At the r2SCAN+rVV10 level, wurtzite-structure BeO with 8.33% of its cation sites occupied by Zn (stress-free, one Be44Zn4O48 SQS, homogeneous ferroelectric reversal along the path through the layered-hexagonal nonpolar reference) (remark: not checked against measurements) shows an activation barrier for ferroelectric switching of 275.2 meV per formula unit and an energy difference between the reversed and initial states at fixed dopant positions of 0.1 meV per formula unit. At the LAK on r2SCAN geometries level, a Ga atom (bonded to 4 O; 3.79 Å from the defect) at interstitial H (charge -1; as a hydroxyl; nearest metals Ga at 2.5 Å, In at 2.7 Å, In at 2.8 Å, In at 3.0 Å and Ga at 3.0 Å) in amorphous oxide with a metal composition of In:Ga:Zn = 2:3:1 (remark: such values missed their lab check; a learned potential made the glass; it may ionize in a larger cell; metals trap two of the electrons, and in HSE06 such forms are almost never as stable as charge +1) shows a ⁷¹Ga quadrupole coupling constant (C_Q) of 26.6 MHz. According to r2SCAN+rVV10//rev-vdW-DF2, SiH3SiH2 on the Ni/Si-terminated (111) surface of NiSi at an initial PF3 coverage of 2.6 nm⁻² (cell cross-section 1.16 nm^2) (remark: the same calculation in rev-vdW-DF2 missed its lab check on clean surfaces) has a formation energy w.r.t. SiH4(g) + H2(g) of -0.91 eV and an adsorption energy difference from the bare surface (positive if weaker) of 0.16 eV. According to r2SCAN+rVV10, the band of the antisymmetric B-Cl stretch of Cl bonded to B (one mode per cell) at the reacting site after the step BCl3(g) → BCl2* + Cl* (at two bonded surface atoms (bare Si and bare Si)) on Si(110) covered with hydrogen except at the reacting site (supercell cross-section 1.3 nm²) (remark: not checked against measurements; the product may have lower forms) has an out-of-plane IR intensity per cell of 1.2 km/mol. According to r2SCAN with HSE06 band edges, the Pb_Si defect in orthorhombic silicon carbodiimide nitride (No. 41) (remark: spin-orbit coupling matters here, and is left out; a charge may not be stable; the host's gap may be too narrow) has an acceptor level (0/1−) above E_v of 2.42 eV, an acceptor level (0/1−) below E_c of 3.35 eV, a double acceptor level (1−/2−) above E_v of 2.53 eV and a double acceptor level (1−/2−) below E_c of 3.25 eV. At the PBEsol ΔSCF on r2SCAN+rVV10 geometries level, an F atom (bonded to Ti of the surface; F-surface Ti 1.95 Å) of reacted NF3 (split into NO (with O from the slab, with no bond to the surface) and 3 × F (on Ti)) on bare anatase TiO2(101) (coverage 0.86 per nm²) (remark: its lab check passed, but had no case like this; other products may be lower; less sure, as electrons probably drifted into a level that the hole pulls down) shows a F 1s core ionization energy (relative to the vacuum level of the surface with no adsorbate, calibrated using one experimental peak) of 689.80 eV. At the HSE level, an added F atom (bonded to 1 Ga at 1.77 Å; 1.0 Å into the amorphous SiO2 from the interface at the Ga face (0001) of GaN) at an O vacancy with added 2 F (charge 0; 0.9 Å into the amorphous SiO2 from the interface at the Ga face (0001) of GaN) in a stack of SiO2/GaN (polar faces) (remark: one small model of the interface) shows a ground-state intrinsic atomic orbital (IAO) charge on the fluorine atom of -0.55 e. According to GGA-PBEsol, interstitial Mn in zinc-blende GaP (F-43m) (in the lowest form on its migration path) (remark: not checked against measurements) has a relaxation volume in charge state +2 with the Fermi level at the valence band maximum of 13.8 Å³ and an Ω_rel for q = +2 with E_F at the conduction-band minimum of 7.0 Å³.